Simulation summary

Within r2SCAN, an interstitial H atom (H_i) in ZrSiO4 (zirconium(IV) silicate) [I41/amd] (charge -1, C2h symmetry, atom: the defect's H, with 2 Si as neighbours) is found to have a single-atom (Einstein) wavenumber (stiffest axis, with all other atoms held) of 2120 cm-1, a single-atom (Einstein) wavenumber (middle axis, with all other atoms held) of 1408 cm-1 and a single-atom (Einstein) wavenumber (softest axis, with all other atoms held) of 962 cm-1. A Rh-on-Ga substitution (Rh_Ga) in ordered Ga0.25Al0.75P [P-43m] (an ordered alloy) was studied in G0W0@r²SCAN + r²SCAN relaxation energies (remark: less sure for a partly filled d or f shell; a charge may not be stable; not converged with the cell's size; not checked against measurements), where its transition level above valence band (+2/+1) equals 0.29 eV.